[rev-vdW-DF2] I transfer from adsorbed Al(CH3CH(CH2)CH3)3I to the Al-terminated Al3Ta(110) surface to leave adsorbed Al(CH3CH(CH2)CH3)3 (remark: this method puts whole depositions too far uphill): reaction energy (each species adsorbed separately) = -0.07 eV
[r2SCAN-D4//ωB97X-D3(BJ)] dissociative ionization of gaseous TeI by electron impact to give Te + I⁺ + 2 e⁻ (remark: not checked against measurements): thermochemical threshold energy at 0 K = 12.28 eV
[r2SCAN + dilute-defect thermodynamics] Ru2Al3 (No. 139), Vac_Ru defect (remark: not checked against measurements): effective formation energy at low temperature (stoichiometric crystal) = 2.05 eV
[ωB97M-V/SMD//B3LYP-D4] the intermediate in the aqueous cleavage of the Ge-H bond of Ge(GeH3)2(OH)-H (a cluster model of germanium) by HF2⁻, 3 further explicit waters, etchant at 1 mol/L, associative path; at this point: adduct: Ge-H Wiberg bond order (bond to the leaving group) = 0.94, intrinsic atomic orbital charge on the central Ge = 0.57 e, intrinsic atomic orbital charge on the leaving H = -0.09 e, Ge-F Wiberg bond order (new bond) = 0.22
[transition-state theory on rev-vdW-DF2//r2SCAN+rVV10] a-SiO2 with an OH site density of 4.1 sites/nm², reaction O-H* + HfI4 → O-HfI3* + HI at a full inhibitor layer of trimethoxy(propyl)silane (bound by Si(nPr)(OMe)3 + H* → SiC5H13O2* + CH4O; 2.8 per nm²), supercell area 1.45 nm², p_gas = 10 Pa (remark: not checked against measurements; one patch of a glass that a learned potential made; the slab has a lower form; with estimated vibrations): Arrhenius activation energy of the reaction from the adsorbed state (250 °C) = 1.93 eV, log10 of the rate constant of the reaction from the adsorbed state in s⁻¹ (250 °C) = -5.6, log10 of the reverse rate constant in s⁻¹ (250 °C) = 12.4, log10 of the reaction probability per collision (250 °C) = -20.1
[scalar-relativistic r2SCAN] neutral Be atom interacting with a neutral Tl atom in vacuum, collision: head-on, energy: CM frame, electronic state: lowest found (remark: not checked against measurements; lacks spin-orbit coupling, which matters here): distance of closest approach (at 1 eV) = 1.868 Å, distance of closest approach (at 3 eV) = 1.669 Å, distance of closest approach (at 10 eV) = 1.391 Å, distance of closest approach (at 30 eV) = 1.119 Å, distance of closest approach (at 100 eV) = 0.842 Å, distance of closest approach (at 300 eV) = 0.615 Å
[rev-vdW-DF2//r2SCAN+rVV10] pristine Ru(0001), reaction CHO2* + H2 → HCOOH + H* at a full inhibitor layer of HCOOH (bound by HCOOH → CHO2* + ½ H2; 7.6 per nm²), supercell area of 1.57 nm² (remark: r2SCAN+rVV10 missed its lab check on layers' densities and losses): activation barrier (from the adsorbed state) = 0.88 eV, transition-state energy (relative to the separated reactants) = 0.62 eV, reaction energy (from the separated reactants to the adsorbed products) = 0.55 eV, reaction energy (from the separated reactants to the separated products) = 0.87 eV, desorption energy of the gaseous product = 0.33 eV
[ωB97M(2)//PBE0-D3(BJ)] gas-phase reaction Ge(iBu)4 → GeH(iBu)3 + Me2C=CH2 (remark: not checked against measurements): reaction enthalpy at 298 K = 102.7 kJ/mol